[py-sc-fermi, on r2SCAN's energies with HSE06's band edges] BaO (barium oxide) [P63/mmc], put: acceptor, on: cation, density: 19, kelvin: 700, level: hse06-edges: log₁₀ of the hole density p (cm⁻³) at 700 K = 15.8, Fermi level relative to the VBM at 700 K = 0.68 eV